Computed values

Q: What does revPBE give for a sheet of In5GaSe6 (remark: doubtful: it includes the strain energy of another functional's geometry)?
A: The energy of mixing from InSe and GaSe as such sheets is 6.499 meV/atom.

Q: What does PBE+D3(BJ) give for a two-dimensional crystal of GaIn$_3$Se$_4$ (remark: doubtful: it includes the strain energy of another functional's geometry)?
A: The energy of mixing from InSe and GaSe as such sheets is 10.93 meV/atom.

Q: What does DFT (PBEsol) give for a sheet of InGaSe2 (remark: doubtful: the cell and its end members may not have kept one structure)?
A: The energy of mixing from InSe and GaSe as such sheets is 8.295 meV/atom.

Task: estimate the revPBE result for a two-dimensional crystal of Ga$_5$InSe$_6$ (remark: doubtful: it includes the strain energy of another functional's geometry).
Answer: energy of mixing from InSe and GaSe as such sheets 7.858 meV/atom